Calculated properties

| Formula | System | Functional | Remark | Result |
|---|---|---|---|---|
| Mo(110), with half a layer of O in threefold hollows (2×1) | C atom (in CH3; bonded to 3 H, and to 2 Mo of the surface) of reacted Hf(MeCp)2Me(OMe) (split into C13H17HfO (on Mo and O) and CH3 (on Mo)), coverage 0.55 per nm² | r²SCAN ΔSCF on r²SCAN+rVV10 geometries | its lab check passed, but had no case like this; other products may be lower | binding energy of the C 1s photoemission line (zero at the Fermi level, calibrated using one measured line) 283.48 eV |
| fluorinated monoclinic HfO2(-111), with 18.3 F per nm² | C atom (bonded to 3 H and C; C-C 1.54 Å; one of 2 alike) of intact adsorbed AlEt3, coverage 0.76 per nm² | r²SCAN ΔSCF on r²SCAN+rVV10 geometries | its lab check passed, but had no case like this; the surface is metastable, as it has a lower form; partly dissociated, with a bond stretched by over 18%; a bond of the surface opens | C 1s core ionization energy (relative to the vacuum level of the surface with no adsorbate, calibrated using one experimental peak) 290.31 eV |
| β-Si$_{3}$N$_{4}$(0001) surface with 6.0 OH and 6.0 NH groups per nm² | C atom (in C12H33N4Zr; bonded to 2 H, N and C; C-N 1.49 Å, C-C 1.51 Å) of reacted Zr(NEtMe)4 (turned into C12H33N4Zr (with H from the slab, on O)), coverage = 0.67/nm2 | HSE06 ΔSCF on r²SCAN+rVV10 geometries | its lab check passed, but had no case like this; the surface is metastable, as it has a lower form; other products may be lower | C 1s core ionization energy (relative to the vacuum level of the surface with no adsorbate, calibrated using one experimental peak) 291.57 eV |
| bare GaN (10$\bar{1}$0) substrate | C atom (in CH3Al; bonded to 3 H and Al) of reacted AlMe3 (split into CH3Al (on Ga and N) and 2 × CH3 (on Ga)), coverage = 1.01/nm2 | HSE06 ΔSCF on r²SCAN+rVV10 geometries | its lab check passed, but had no case like this; other products may be lower | C 1s core ionization energy (relative to the vacuum level of the surface with no adsorbate, calibrated using one experimental peak) 289.22 eV |